Simulation summary

rhombohedral GdGa3O6 (R3, rhombohedral) was studied in GGA-PBEsol, where its a-axis lattice constant equals 5.213 Å, its c-axis length equals 13.68 Å, its crystal density equals 7.157 g/cm^3, its average distance from each atom to its closest neighbor equals 1.971 Å, its minimum distance from O to its nearest neighbors equals 1.923 Å and its first-shell O bond distance (max.) equals 2.197 Å.

Within HISS, monoclinic Sr2Ca2Zn2BiAs3 (Cm, monoclinic) (remark: doubtful) is found to have a CBM effective mass of 0.30 m_e.

Within GGA-PBEsol, orthorhombic MgRuGa (Cmcm, orthorhombic) is found to have a bulk modulus B0 of 77 GPa.

Within MACE-MPA-0 (machine-learned potential), rhombohedral Pd2Ni3Sn2 (R-3m, rhombohedral) (remark: without LO-TO splitting) is found to have a maximum zone-center phonon frequency (no LO-TO splitting) of 207 cm^-1.

trigonal CsInW2O8 (P-3m1, trigonal) (-3% biaxial strain parallel to (10-10)) was studied in WC, where its strain energy equals 5.497 meV/atom and its mean in-plane stress (negative in compression) equals -1.498 GPa.

trigonal Fr2ZnCdI6 (P-3m1, trigonal) was studied in r2SCAN meta-GGA (remark: without LO-TO splitting), where its maximum zone-center phonon frequency (no LO-TO splitting) equals 143 cm^-1.

rhombohedral ScZrP2 (R-3m, rhombohedral) was studied in PET-OMAD-S (machine-learned potential), where its shear modulus (VRH average) equals 65.02 GPa, its Hill-averaged Young's modulus equals 165.2 GPa, its elastic stiffness coefficient c11 equals 203.7 GPa, its elastic stiffness coefficient c12 equals 64.35 GPa, its elastic stiffness coefficient c13 equals 92.96 GPa and its elastic stiffness coefficient c33 equals 172.7 GPa.

trigonal AgAlS2 (P3m1, trigonal) was studied in PET-OMAD-S (machine-learned potential), where its softest optical mode frequency at q = 0 (negative if unstable) equals 42.87 cm^-1.

monoclinic CdBi2Te2Se2 (C2, monoclinic) was studied in r2SCAN meta-GGA, where its mean atomic volume equals 32.1 A^3/atom.

Within r2SCAN meta-GGA, orthorhombic CdBiP (I212121, orthorhombic) is found to have a mean atomic volume of 27.7 A^3/atom.

Within HSE06 hybrid DFT, tetragonal FeBe3 (P4/mmm, tetragonal) (+1.6% [110] uniaxial strain, lateral dimensions fixed) (remark: not the ground state; doubtful: it relaxed to a cell whose proportions differ from the given one's by over 8%) is found to have an average DOS within approximately ±0.4 eV of the Fermi level of 0.230 states/eV per atom, a max. Γ phonon freq. (computed cell) of 577.1 cm^-1, a maximum site-projected spin moment of 2.426 μB, a strain energy of 1.726 meV/atom and an axial stress under uniaxial loading (tensile positive) of 3.832 GPa.

Within r²SCAN+SOC, orthorhombic Ag2ZnPbS2Te2 (Fmm2, orthorhombic) is found to have an average DOS within approximately ±0.2 eV of the Fermi level of 0.287 states/eV per atom.